Calculated properties

Task: estimate the RPBE//rev-vdW-DF2 result for the dissociation of adsorbed BI₃ into adsorbed BI₂ and I on B-precovered Mo(110) (23.2 B atoms per nm²) (surface cell area 1.12 nm²) (remark: not checked against measurements; an adsorbed state may be short-lived).
Answer: reaction energy (each species adsorbed separately) -0.82 eV

Q: What does optB88-vdW//rev-vdW-DF2 give for the reaction Ir(CH2CHCH2)2* → Ir(CH2CHCH2)(CH2CCH2)* + H* on Si-terminated IrSi(011) (axes b < a < c) (remark: this method puts whole depositions too far uphill)?
A: The reaction energy (each species adsorbed separately) is -0.14 eV.

Task: estimate the RPBE//rev-vdW-DF2 result for splitting of chemisorbed SiHBr into adsorbed SiBr and a hydrogen adatom on Si-terminated C54-type TiSi₂(111) (remark: not checked against measurements).
Answer: reaction energy (each species adsorbed separately) 0.20 eV

Q: What does optB88-vdW//rev-vdW-DF2 give for AlHF(a) → AlH(a) + F(a) on the Ru(0001) facet (remark: this method puts whole depositions too far uphill)?
A: The reaction energy (each species adsorbed separately) is 1.78 eV.